Simulation summary

Calculations on a Ga atom (with a share of the trapped electrons; neighbours O at 1.90, 1.91 and 1.97 Å; nearest metal In at 2.93 Å; 3.04 Å from the defect) at interstitial H (charge -1; as a hydroxyl; nearest metals Ga at 2.4 Å, In at 2.7 Å, Ga at 3.0 Å, Ga at 3.3 Å and Ga at 3.4 Å) in a-InGaZnO (In:Ga:Zn = 1:4:1) with LAK on r²SCAN geometries (remark: such values missed their lab check; a learned potential made the glass; metals trap two of the electrons, and in HSE06 such forms are almost never as stable as charge +1; includes a lasting rearrangement of the glass) yield a ⁷¹Ga quadrupolar coupling constant C_Q of 15.7 MHz and a quadrupolar asymmetry of 0.46. Calculations on a Ga atom (bonded to 4 O at 1.81 to 1.99 Å) in amorphous Ga-Zn oxide (Ga:Zn = 1:1) (defect-free, quenched sample 4) with r²SCAN with semicore states (remark: such values missed their lab check; a learned potential made the glass) yield a ⁷¹Ga quadrupolar coupling constant C_Q of 31.7 MHz. With LAK on r²SCAN geometries, we obtain for a Ga atom (bonded to 6 O at 1.91 to 2.15 Å) in a-In-Ga-O (cation ratio In:Ga = 1:2) (quenched sample no. 7, free of defects) (remark: such values missed their lab check; a learned potential made the glass) a ⁷¹Ga quadrupolar coupling constant C_Q of 19.6 MHz. With HSE06 on r²SCAN geometries, we obtain for a Ga atom (bonded to 4 O; 3.08 Å from the defect) at interstitial H (charge +1; as a hydroxyl; nearest metals In at 2.4 Å, In at 2.4 Å, In at 3.0 Å, Ga at 3.1 Å and Ga at 3.1 Å) in a-In-Ga-O (cation ratio In:Ga = 2:1) (remark: such values missed their lab check; a learned potential made the glass) a ⁷¹Ga quadrupolar coupling constant C_Q of 7.5 MHz. Calculations on a Ga atom (bonded to 4 O; 3.63 Å from the defect) at an O vacancy (charge 0; the missing O was bonded to 1 In and 2 Ga; nearest metals Ga at 1.3 Å, Ga at 1.8 Å, In at 2.4 Å, Ga at 3.3 Å and Ga at 3.6 Å) in a-In-Ga-O (cation ratio In:Ga = 1:5) with HSE06 on r²SCAN geometries (remark: such values missed their lab check; a learned potential made the glass) yield a ⁷¹Ga quadrupolar coupling constant C_Q of 11.3 MHz. With HSE06 on r²SCAN geometries, we obtain for a Ga atom (bonded to 5 O; 3.34 Å from the defect) at an O vacancy (charge +2; the missing O was bonded to 2 Ga and 1 Zn; nearest metals Zn at 2.2 Å, Ga at 2.4 Å, Ga at 2.9 Å, Zn at 3.3 Å and Ga at 3.3 Å) in a-Ga-Zn-O (cation ratio Ga:Zn = 5:1) (remark: such values missed their lab check; a learned potential made the glass; includes a lasting rearrangement of the glass) a ⁷¹Ga quadrupolar coupling constant C_Q of -7.7 MHz. Calculations on a Ga atom (bonded to 4 O; 3.46 Å from the defect) at interstitial H (charge -1; as H on metal; nearest metals Zn at 1.6 Å, Zn at 1.7 Å, Ga at 2.7 Å, Zn at 3.0 Å and Ga at 3.5 Å) in a-Ga-Zn-O (cation ratio Ga:Zn = 1:2) with HSE06 on r²SCAN geometries (remark: such values missed their lab check; a learned potential made the glass; usually not the lowest form at this charge; includes a lasting rearrangement of the glass; the sign means little, as η is near 1) yield a ⁷¹Ga quadrupolar coupling constant C_Q of -17.2 MHz. Calculations on a Ga atom (bonded to 5 O at 1.83 to 2.06 Å) in amorphous In-Ga-Zn oxide (In:Ga:Zn = 2:3:1) (defect-free, quenched sample 3) with LAK on r²SCAN geometries (remark: such values missed their lab check; a learned potential made the glass) yield a ⁷¹Ga quadrupolar coupling constant C_Q of 8.4 MHz.